Simulation summary

With ωB97M-V//r2SCAN+rVV10, we obtain for the reaction [C2H3O2]* + Ti(NMe2)4 → NMe2* + [C2H3O2]Ti(NMe2)3 (Ti(NMe2)4 = tetrakis(dimethylamido)titanium) at a full inhibitor layer of acetic acid (bound by AcOH + OH* → C2H3O2* + H2O; 3.4 per nm²) on amorphous SiO2 with 4.1 OH per nm² (1.45 nm² cell) (remark: not checked against measurements; one patch of a glass that a learned potential made; the separated products may be too high; the slab has a lower form) a reaction energy (from the separated reactants to the separated products) of -0.61 eV. Calculations on gaseous AlCl3(py) (name: trichloro(pyridine)aluminium) with ωB97X-D3(BJ) yield a Hirshfeld charge on the Al atom of 0.39 e, a Hirshfeld charge on each Cl atom of -0.24 e and a Hirshfeld charge on the pyridine ligand of 0.37 e. Calculations on an O atom (neighbours Zn at 2.09 Å (which has 3 O), In at 2.12 Å (5 O), In at 2.15 Å (6 O), In at 2.20 Å (6 O); 2.58 Å from the defect) at an O vacancy holding one H (charge +1; as H on metal; the missing O was bonded to 1 In, 1 Ga and 2 Zn; nearest metals Zn at 1.8 Å, Zn at 2.1 Å, In at 2.5 Å, Ga at 2.9 Å and Zn at 3.4 Å) in a-In–Ga–Zn–O with cation ratio In:Ga:Zn = 4:2:3 with r2SCAN ΔSCF (remark: not checked against measurements; a learned potential made the glass; without the cell's charged background, about 0.2 eV higher per unit of positive charge) yield a core-level O 1s binding-energy shift (relative to its element's mean in the defect-free film) of 0.12 eV. With PBE0-D3(BJ)//ωB97X-D3(BJ), we obtain for the gas-phase dissociation TiCl3(OEt) → TiCl2(OEt) + Cl (remark: not checked against measurements) a bond dissociation energy at 0 K of 3.96 eV. With PBE0-D4//rev-vdW-DF2, we obtain for solid Hf(C5H4tBu)2Cl2 (molecular crystal, space group P21, 2 formula units per primitive cell, hypothetical packing copied from the Ti analogue) (remark: the same calculation in rev-vdW-DF2 missed its lab check on differences between like compounds) a static sublimation energy (no vibrations) of 119.4 kJ/mol, a sublimation enthalpy at 298 K (estimated as the static energy minus 2RT) of 114.4 kJ/mol and a D4 dispersion part of the static sublimation energy of 117.9 kJ/mol. With r2SCAN-D4//ωB97X-D3(BJ), we obtain for the gas-phase bond fission of TaCl2Br3 yielding TaCl2Br2 + Br (remark: not checked against measurements) a bond dissociation energy at 0 K of 3.05 eV. With HSE06 on r2SCAN geometries, we obtain for an In atom (bonded to 6 O; 3.61 Å from the defect) at an O vacancy (charge 0; the missing O was bonded to 2 In and 1 Ga; nearest metals Ga at 1.6 Å, In at 2.2 Å, In at 2.6 Å, Ga at 3.0 Å and In at 3.6 Å) in non-crystalline In-Ga oxide of metal composition In:Ga = 3:1 (remark: such values missed their lab check, which had only other elements; a learned potential made the glass) a quadrupole coupling C_Q of ¹¹⁵In of -107 MHz. Calculations on the aqueous conversion of [FeF3(OH)(H2O)2]⁻ (distorted octahedral, sextet) to [FeF3(OH)(H2O)]⁻ (trigonal bipyramidal, sextet) (balanced with H2O(l)) with ωB97M-V/SMD//B3LYP-D4 with no outer waters (remark: not checked against measurements) yield a standard Gibbs energy change at 25 °C of -7.4 kJ/mol. With a mean-field microkinetic model on RPBE//rev-vdW-DF2 (worse than guessing on published processes), we obtain for thermal ALD of Mo on Mo(110) from MoBr4, then HI, then H2 (doses: 10 Pa for 2 s then 100 Pa for 10 s then 100 Pa for 10 s, with 5 s purges) (remark: this model missed its lab check; etching; that may be false, as this functional puts deposition too far uphill; etching may be this functional's error) a net Mo growth per cycle (400 °C) of -0.32 atoms/nm². Calculations on B-doped stepped Ir(211) (one dopant atom on the Ir site 0.7 Å below the surface) (relaxed B position: off-site) with RPBE on rescaled rev-vdW-DF2 geometries (remark: the same calculation in rev-vdW-DF2 missed its lab check on pure metals) yield a substitution energy (B taken from gaseous BH3 minus 3/2 H2, Ir returned to solid Ir) of -0.22 eV and a segregation energy (from the like site 4.6 Å deep, negative if this site is favored) of -0.89 eV. Calculations on a free-standing (010) film of 6 cation layers cut from polar orthorhombic (Pca21) Hf0.5Zr0.5O2 (polar axis c, Hf and Zr in alternate planes, with 1 HF taken up on each face per 27 Å² cell) with HSE06 on r2SCAN+rVV10 geometries (remark: not checked against measurements; sensitive to the arrangement of H) yield a magnitude of the difference between its faces' vacuum levels of 0.00 eV and a change in ionisation energy from the bare film (from the bulk band edge, mean of both faces) of 0.65 eV. With HSE06, we obtain for near-interface oxygen vacancy in a-HfO2/a-InGaZnO4 (1.8 Å deep in the a-HfO2 layer measured from interface 1, bonded to 3 Hf) (remark: one site in one model; one charge is only metastable; a charge may be bound only by the small cell; a lower structure may be missing; this method missed its lab check; includes rebonding) a mass-weighted displacement ΔQ between the charge states (+2/0) of 11.7 amu^½ Å.